DFT results

gaseous V(O)H2⁻, triplet, anion of: dihydridooxovanadium by B2GP-PLYP-D3(BJ)//ωB97X-D3(BJ) (remark: the singlet is spin-contaminated, so the true gap is probably about twice this) -> electronic energy of the singlet relative to the triplet 0.34 eV
diamond cubic Si (Fd-3m), B on Si's site next to Te on Si's site, charge +1, atom: Te with 1 B at 2.40 Å and 3 Si at 2.63 Å, part of the defect by r²SCAN ΔSCF (remark: such values missed their lab check, which had only other elements; one k-point can split like atoms by about 0.3 eV) -> core-level Te 3d binding-energy shift (relative to Te on Si's site at charge +2) -0.32 eV, initial-state part of the Te 3d shift (relative to Te on Si's site at charge +2) -0.32 eV, final-state (screening) part of the Te 3d shift (relative to Te on Si's site at charge +2) 0.00 eV
amorphous In-Ga-Zn oxide (In:Ga:Zn = 1:3:2), H atom (neighbours Ga at 1.83 Å (which has 4 O), In at 1.88 Å (4 O); nearest O at 2.47 and 2.67 Å) at an O vacancy holding one H (charge -1; as H on metal; the missing O was bonded to 2 In and 1 Ga; nearest metals Ga at 1.8 Å, In at 1.8 Å, In at 2.0 Å, Ga at 3.2 Å and Ga at 3.2 Å) by DFT (r2SCAN) (remark: such values missed their lab check, which had only other elements; a learned potential made the glass; it may ionize in a larger cell; metals trap two of the electrons, and in HSE06 such forms are almost never as stable as charge +1) -> quadrupole coupling C_Q of ²H 0.036 MHz, field-gradient asymmetry η 0.87
amorphous GaZnO_x (Ga/Zn = 1/5), O atom (bonded to 4 Zn; 3.31 Å from the defect) at an O vacancy holding two H (charge +2; as one H on metal and a hydroxyl; the missing O was bonded to 4 Zn; nearest metals Zn at 2.1 Å, Zn at 2.2 Å, Zn at 2.3 Å, Zn at 2.8 Å and Zn at 3.7 Å) by HSE06 on r²SCAN geometries (remark: such values missed their lab check; a learned potential made the glass) -> quadrupole coupling C_Q of ¹⁷O 1.94 MHz